Computed values

1. S1 Te1 Y2 in R3m, rhombohedral: r2SCAN+rVV10 resistivity times mean free path along worst axis 309 ×10⁻¹⁶ Ω m²
2. Ga2 Mg1 Rh2 Sc1 in P-3m1, trigonal: r²SCAN resistivity times mean free path along worst axis 30.1 ×10⁻¹⁶ Ω m²
3. Y5Ag4Zn in P4/mmm: r²SCAN resistivity times mean free path along worst axis 20.0 ×10⁻¹⁶ Ω m²
4. Rh4Ir5 in I4/mmm: r²SCAN resistivity times mean free path along worst axis 5.15 ×10⁻¹⁶ Ω m²
5. Cu2MgO4 in R3m: r²SCAN resistivity times mean free path along worst axis 136 ×10⁻¹⁶ Ω m²
6. Bi2 Mg6 Pd1 in P-62m, hexagonal: r²SCAN resistivity times mean free path along worst axis 22.8 ×10⁻¹⁶ Ω m²
7. Ba4 Pd3 Zn1 in Pmm2, orthorhombic: r²SCAN resistivity times mean free path along worst axis 41.3 ×10⁻¹⁶ Ω m²
8. In1 Nb6 Te8 in P-6, hexagonal: r²SCAN resistivity times mean free path along worst axis 548 ×10⁻¹⁶ Ω m²
9. Cu2 Ga1 Se1 Te2 in Cc, monoclinic: r2SCAN+rVV10 resistivity times mean free path along worst axis 42.1 ×10⁻¹⁶ Ω m²
10. Al7 Ba2 Mg12 in P-3, trigonal: r²SCAN resistivity times mean free path along worst axis 29.5 ×10⁻¹⁶ Ω m²
11. Sc2Hf3TaN6 in C2/m: r²SCAN resistivity times mean free path along worst axis 16.5 ×10⁻¹⁶ Ω m²
12. Ag1 Ca4 In3 in P4/mmm, tetragonal: r²SCAN resistivity times mean free path along worst axis 16.2 ×10⁻¹⁶ Ω m²